| formula | space group | case | method | remark | result |
|---|---|---|---|---|---|
| monoclinic Ag4AsO4Cl | P21 | - | r2SCAN+rVV10 | - | mean atomic volume 15.4 A^3/atom |
| rhombohedral RhTe6I3 | R-3c | - | r2SCAN+D4 | - | net spin moment 0.00 μB/atom |
| orthorhombic Pd4RbAs2 | Cmmm | - | the learned potential PET-MAD, at its own relaxed structure and not DFT's | - | MLIP-relaxed volume 21.00 A^3/atom; formation energy after relaxation with a machine-learned potential only -0.419 eV per atom; ML-predicted energy above hull at the ML-relaxed geometry 22 meV atom⁻¹ |
| tetragonal BeLu2SrO5 | I4/mcm | no spin | DFT-r2SCAN | - | E_f -3.46 eV per atom |
| rhombohedral WIn6O12 | R-3 | - | DFT-PBE | - | E_f -1.66 eV per atom |
| trigonal Pb4Ba5Ra3 | P-3m1 | - | r2SCAN+rVV10 | - | G 16 GPa; Young's modulus 38 GPa |
| brannerite-type V2MnO6 | - | - | r2SCAN+U+rVV10 | the magnetic order is undecided | largest atomic magnetic moment 4.07 Bohr magnetons; saturation magnetic polarisation Js 0.59 T; energy gain of the FM state over the most stable alternative spin configuration 0.0 meV per magnetic atom |
| tetragonal AlK2H5 | P4/mmm | - | r2SCAN, harmonic | - | lowest zone-centre optical mode frequency calculated with r2SCAN (negative if imaginary) 104 cm⁻¹; largest vibrational wavenumber at the Brillouin-zone centre (r2SCAN, LO shift omitted) 1516 cm⁻¹; ω_min at cell-doubling q-points (r2SCAN, negative if imaginary) 35 cm⁻¹; frequency of the leading phonon instability in r²SCAN (negative, 0 if no mode is unstable) 0 cm⁻¹; ω_max (r2SCAN) 1691 cm⁻¹; average phonon frequency (r2SCAN) 670 cm⁻¹ |
| orthorhombic PtK2As2 | Cmcm | - | HSEsol | - | mean atomic volume 27.5 A^3/atom |
| RhSbTe | Pmn21 | - | DFT-HSE06 | - | calculated band gap Eg 0.00 eV |
| BeMoO4 | F-43m | - | DFT-r2SCAN | - | E_f -2.36 eV per atom |
| Ca2La3Fe3O12 | P1 | - | DFT-r2SCAN | - | calculated band gap Eg 0.34 eV |